Crystal  Space group  System  Method  Result
InGa2Te2  Cm  -  DFT-PBEsol  mean density of states in a window of roughly ±0.4 eV centred on EF 0.326 states/eV per atom; highest phonon frequency at q = 0 for the cell used in the calculation 144.3 cm⁻¹; ΔE_mix vs. R3̄m In₃Te₂ and R3̄m Ga₃Te₂ 4.284 meV per atom
La6Sb3Se2S  C2/m  -  mBEEF  mean density of states in a window of roughly ±0.4 eV centred on EF 0.497 states/eV per atom
tetragonal BaCa₄Mg  P4/mmm  -  DFT-PBEsol  mean density of states in a window of roughly ±0.4 eV centred on EF 1.244 states/eV per atom
tetragonal AlHfPd₂  I4/mmm  -  hybrid DFT (HSE06)  mean density of states in a window of roughly ±0.4 eV centred on EF 0.417 states/eV per atom
rhombohedral Cd₂RuZn₃  R3̄m  -  optPBE-vdW  mean density of states in a window of roughly ±0.4 eV centred on EF 0.415 states/eV per atom
trigonal Mo₂Se₅Te₃Ti₂  P3m1  -  r2SCAN+rVV10  mean density of states in a window of roughly ±0.4 eV centred on EF 0.310 states/eV per atom
tetragonal Al₂PdRu  P4/mmm  -  WC  mean density of states in a window of roughly ±0.4 eV centred on EF 0.266 states/eV per atom
hexagonal niobium diboride  -  -  SCAN  mean density of states in a window of roughly ±0.4 eV centred on EF 0.336 states/eV per atom
ZrPt2Ni  P4/mmm  -  LAK  mean density of states in a window of roughly ±0.4 eV centred on EF 0.338 states/eV per atom
orthorhombic ScZr  Pmma  1:1 superlattice  TM  mean density of states in a window of roughly ±0.4 eV centred on EF 1.339 states/eV per atom
tetragonal CoCuRh₄Ti₆  I4/mmm  -  DFT (r2SCAN)  mean density of states in a window of roughly ±0.4 eV centred on EF 0.988 states/eV per atom; spin polarisation in the vicinity of the Fermi level 11.25 %; highest phonon frequency at q = 0 for the cell used in the calculation 277.2 cm⁻¹
tetragonal AlGaIr₄Si₂Sr₄  I4mm  -  DFT (r2SCAN)  mean density of states in a window of roughly ±0.4 eV centred on EF 0.457 states/eV per atom; highest phonon frequency at q = 0 for the cell used in the calculation 377.7 cm⁻¹; ΔE_mix vs. P4mm Sr₂Ir₂GaSi and P4mm Sr₂Ir₂AlSi -0.428 meV per atom